DFT results

β-Si3N4 (P6_3/m), complex of antisite Si on the N sublattice and the H interstitial, charge -1, spin 1/2, on the N site with 3 Si at a mean 1.74 Å, about C1 symmetry, nucleus: N with 3 Si at 1.72 to 1.77 Å, 3.63 Å from the atom with the most spin by r²SCAN on HSE06 geometries (remark: this charge is never the stable one) → e²Qq/h (¹⁴N) -2.19 MHz, integrated spin magnetization in the atom's Voronoi volume 0.032 electrons